Calculated properties

αII-VO(PO$_4$) | r2SCAN+rVV10 with HSE06 band edges (remark: only lower bounds) | p type limit above valence band 1.32 eV | n type limit below conduction band -0.88 eV